Q: What does optB88-vdW//r2SCAN+rVV10 give for the reaction EtI → I* + C2H5* (EtI = iodoethane) on bare Ru(0001) (1.01 nm² cell) (remark: not checked against measurements)?
A: The reaction energy (from the separated reactants to the adsorbed products) is -2.76 eV.

Q: What does r2SCAN+rVV10 give for the reaction O-H* + Hf(OtBu)4 → O-Hf(OtBu)3* + tBuOH (Hf(OtBu)4 = tetrakis(tert-butoxo)hafnium) at a full inhibitor layer of acetic acid (bound by AcOH + OH* → C2H3O2* + H2O; 3.4 per nm²) on non-crystalline SiO2 with 4.1 surface OH groups per square nanometer (1.45 nm² cell) (remark: not checked against measurements; one patch of a glass that a learned potential made; the slab has a lower form)?
A: The reaction energy (from the separated reactants to the adsorbed products) is -0.51 eV.

Task: estimate the optB88-vdW//r2SCAN+rVV10 result for the reaction phenol → C6H5O* + H* (by C-H scission, on the surface's metal atoms) on bare TiN(100) (1.16 nm² cell) (remark: not checked against measurements).
Answer: reaction energy (from the separated reactants to the adsorbed products, with the surface annealed) -0.28 eV

Q: What does optB88-vdW//rev-vdW-DF2 give for the CH2CHO + O → CHCHO + OH reaction with all species adsorbed on Mo(321) (remark: not checked against measurements)?
A: The reaction energy (each species adsorbed separately) is 0.31 eV.

Task: estimate the r2SCAN+rVV10 result for the reaction [C2H5O]* + MoO2Cl2 → Cl* + [C2H5O]MoO2Cl at a full inhibitor layer of ethanol (bound by EtOH + OH* → C2H5O* + H2O; 4.7 per nm²), less one molecule per cell, on amorphous Ta2O5 with 4.7 OH per nm² (1.27 nm² cell) (remark: not checked against measurements; one patch of a glass that a learned potential made; the slab has a lower form).
Answer: reaction energy (from the separated reactants to the separated products) 0.14 eV

Task: estimate the ωB97M-V//r2SCAN+rVV10 result for the reaction [C4H8O]H* + Hf(NMe2)4 → [C4H8O]Hf(NMe2)3* + HNMe2 (Hf(NMe2)4 = tetrakis(dimethylamido)hafnium) at a full inhibitor layer of butanal (bound by butanal + H* → C4H9O*; 3.0 per nm²) on hydroxylated m-ZrO2(-111), bridging OH coverage 4.5 nm⁻² (1.33 nm² cell) (remark: not checked against measurements).
Answer: reaction energy (from the separated reactants to the adsorbed products) -1.41 eV and reaction energy (from the separated reactants to the separated products) -0.56 eV

Q: What does r2SCAN+rVV10//rev-vdW-DF2 give for AlHCl(ads) → AlH(ads) + Cl(ads) on Al3Sc(111) with mixed Al/Sc termination (remark: this method puts whole depositions too far uphill)?
A: The reaction energy (each species adsorbed separately) is 0.01 eV.

Task: estimate the HSE06-D3(BJ)//r2SCAN+rVV10 result for the reaction Si-H* + HfCp2Me2 → Si-Me* + HfH(C5H5)2Me (HfCp2Me2 = bis(cyclopentadienyl)dimethylhafnium) on H/Si(100)-(2×1) at one H per dimer atom (1.18 nm² cell) (remark: not checked against measurements).
Answer: reaction energy (from the separated reactants to the adsorbed products) -0.86 eV, reaction energy (from the separated reactants to the separated products) -0.23 eV and desorption energy of the gaseous product 0.63 eV

Task: estimate the rev-vdW-DF2 result for BHOC(CH3)(CHC(CH3)(O))(a) → BOC(CH3)(CHC(CH3)(O))(a) + H(a) on nickel(111) (remark: not checked against measurements).
Answer: reaction energy (each species adsorbed separately) -0.13 eV

Task: estimate the rev-vdW-DF2 result for CHNH2_ad → CNH2_ad + H_ad on δ-Ni2Si (100) (Ni-terminated, axes b < a < c) (remark: not checked against measurements).
Answer: reaction energy (each species adsorbed separately) 0.37 eV

Task: estimate the r2SCAN+rVV10 result for the etch step XeF2(g) → F (on 2 Al) + XeF (on 1 Ru) (XeF2 breaking its Xe-F bond) on pristine RuAl(110) surface (1.00 nm² cell) (remark: not checked against measurements; r2SCAN+rVV10's magnetism here may be an artefact).
Answer: reaction energy (from the separated reactants to the product) -3.06 eV

Task: estimate the optB88-vdW//rev-vdW-DF2 result for SiI2CH2CHCH2(ads) → SiICH2CHCH2(ads) + I(ads) on NiSi(111) with mixed Ni/Si termination (remark: not checked against measurements; the surface itself rearranges).
Answer: reaction energy (each species adsorbed separately) -0.55 eV

Q: What does RPBE//rev-vdW-DF2 give for the surface step IrCl(CO)3* + AlH3* → Ir(CO)3* + AlH3Cl* on the Al/Ir-terminated (110) face of IrAl (remark: this method puts whole depositions too far uphill; a bond is so stretched that an adsorbate may be little more than its pieces)?
A: The reaction energy (each species adsorbed separately) is -1.29 eV.

Q: What does ωB97M-V//r2SCAN+rVV10 give for the reaction N-H* + SiHCl3 → N-SiHCl2* + HCl on amorphous Si3N4 with 4.3×10¹⁴ cm⁻² NH2 and 4.3×10¹⁴ cm⁻² NH (1.16 nm² cell) (remark: not checked against measurements; its edge-sharing tetrahedra may be unusually reactive; one patch of a glass that a learned potential made; the slab has a lower form)?
A: The reaction energy (from the separated reactants to the separated products) is -0.20 eV.

Task: estimate the r2SCAN+rVV10//rev-vdW-DF2 result for the reaction (MeCp)* → cyclo[C(CH2)CHCHCHCH]* + H* on Ir(211) (remark: not checked against measurements).
Answer: reaction energy (each species adsorbed separately) -0.65 eV

Q: What does r2SCAN+rVV10//rev-vdW-DF2 give for the reaction Mo((CH3)3CN)(NH2)* → Mo((CH3)3CN)(NH)* + H* on Mo/N-terminated β-Mo2N(001) (remark: this method puts whole depositions too far uphill; the program warned about an electronic state)?
A: The reaction energy (each species adsorbed separately) is 0.02 eV.

Task: estimate the optB88-vdW//rev-vdW-DF2 result for the reaction Ti(N(CH3)2)3* → Ti(N(CH3)2)2* + N(CH3)2* on Si-terminated C54-TiSi2(111) (remark: this method puts whole depositions too far uphill).
Answer: reaction energy (each species adsorbed separately) -0.25 eV

Q: What does r2SCAN+rVV10//rev-vdW-DF2 give for the reaction Rh(CH2CHCHCH)(Cp)* → Rh(Cp)* + CH2CHCHCH* on Rh(111) (remark: this method puts whole depositions too far uphill; the slab's lower magnetic state isn't used)?
A: The reaction energy (each species adsorbed separately) is -0.01 eV.

Q: What does r2SCAN+rVV10 give for the etch step *Zn + *OH + HCl(g) → *Zn-Cl + H2O(g) (HCl turning OH into H2O, with its Cl going to Zn) on amorphous InGaZnO4 with 6.9 OH per nm² (1.16 nm² cell) (remark: not checked against measurements; one patch of a glass that a learned potential made; the surface is metastable, as it has a lower form)?
A: The reaction energy (from the separated reactants to the separated products, at the best site found) is -0.83 eV.

Q: What does rev-vdW-DF2//r2SCAN+rVV10 give for the reaction N-H* + Ru(EtCp)2 → N-Ru(EtCp)* + EtCpH (Ru(EtCp)2 = bis(ethylcyclopentadienyl)ruthenium) on AlN(0001), with NH2 on three in four of the top Al atoms and NH3 on the rest (1.00 nm² cell) (remark: not checked against measurements; the gaseous product is hardly bound there; the polar slab has an unscreened field)?
A: The reaction energy (from the separated reactants to the adsorbed products) is 2.70 eV.

Task: estimate the optB88-vdW//r2SCAN+rVV10 result for the reaction Zr(NMe2)4 → Zr(NMe2)3* + NMe2* (Zr(NMe2)4 = tetrakis(dimethylamido)zirconium) on clean Co(0001) (0.84 nm² cell) (remark: not checked against measurements).
Answer: reaction energy (from the separated reactants to the adsorbed products) -2.32 eV

Q: What does optB88-vdW//rev-vdW-DF2 give for the elementary step Ta(C2H5)Br4(ads) + H(ads) → TaBr4(ads) + C2H6(ads) on the Al-terminated (110) surface of Al3Ta (remark: this method puts whole depositions too far uphill)?
A: The reaction energy (each species adsorbed separately) is -1.55 eV.

Q: What does r2SCAN+rVV10//rev-vdW-DF2 give for SiHCl3(ads) → SiHCl2(ads) + Cl(ads) on CoSi2(110) with mixed Co/Si termination (remark: not checked against measurements)?
A: The reaction energy (each species adsorbed separately) is -1.13 eV.

Q: What does RPBE//r2SCAN+rVV10 give for the reaction Si2H6(g) → Si2H5* + H* (dissociative adsorption) at neighbouring atoms of two dimers in one row (bare Ge and bare Ge) on clean (001) surface of silicon with 2×1 periodicity (2.36 nm² cell) (remark: not checked against measurements; a state with two lone dangling bonds may have a lower, spin-polarized form)?
A: The reaction energy (from the separated reactants to the product) is -0.58 eV.

Q: What does optB88-vdW//r2SCAN+rVV10 give for the reaction HfCl4 → HfCl3* + Cl* at a full inhibitor layer of acetylacetone (enol) (bound by Hacac + OH* → C5H7O2* + H2O; 2.8 per nm²) on Cu2O(100) slab with 5.6 bridge-bonded OH per nm² (native Cu oxide model) (1.43 nm² cell) (remark: not checked against measurements; in the adsorbed product the ligand only bridges to the surface)?
A: The reaction energy (from the separated reactants to the adsorbed products) is -0.70 eV.

Task: estimate the r2SCAN+rVV10//rev-vdW-DF2 result for the surface reaction hfac(ads) + NH3(ads) → Hhfac(ads) + NH2(ads) on Cu(111) (Hhfac: hexafluoroacetylacetone (enol), hfac: hexafluoroacetylacetonate) (remark: not checked against measurements).
Answer: reaction energy (each species adsorbed separately) 0.90 eV

Task: estimate the HSE06-D3(BJ)//r2SCAN+rVV10 result for the reaction Sn (second layer) + Si (top layer) → Sn (top layer) + Si (second layer) (direct exchange between the top two layers; the two bonded atoms swap places directly, with no adatom or vacancy to help) on biaxially strained (+3.0%) clean Si(001)-(2×1) (2.51 nm² cell) (remark: not checked against measurements).
Answer: reaction energy -0.38 eV and reaction energy (to the product, at the best site found) -0.51 eV

Q: What does optB88-vdW//rev-vdW-DF2 give for the conversion of AlI* + H* to Al* + HI* over Al3Ti(110) with Al termination (remark: this method puts whole depositions too far uphill)?
A: The reaction energy (each species adsorbed separately) is 1.59 eV.

Q: What does RPBE//rev-vdW-DF2 give for N(CH3)2(ads) → CH3NCH2(ads) + H(ads) on NiAl(110) with mixed Al/Ni termination (remark: not checked against measurements)?
A: The reaction energy (each species adsorbed separately) is 0.37 eV.

Q: What does r2SCAN+rVV10//rev-vdW-DF2 give for SiHF(ads) → SiF(ads) + H(ads) on Si-terminated PtSi(011) (axes b < a < c) (remark: not checked against measurements)?
A: The reaction energy (each species adsorbed separately) is -0.54 eV.

Task: estimate the RPBE//rev-vdW-DF2 result for Hf(NH)Br(ads) → HfNBr(ads) + H(ads) on HfN(100) with mixed Hf/N termination (remark: this method puts whole depositions too far uphill; the program warned about an electronic state).
Answer: reaction energy (each species adsorbed separately) 0.36 eV

Task: estimate the optB88-vdW//rev-vdW-DF2 result for decomposition of surface-bound SiH3F to SiH2F* and H* on Ru/Si-terminated CsCl-type RuSi (110) (remark: not checked against measurements).
Answer: reaction energy (each species adsorbed separately) 0.01 eV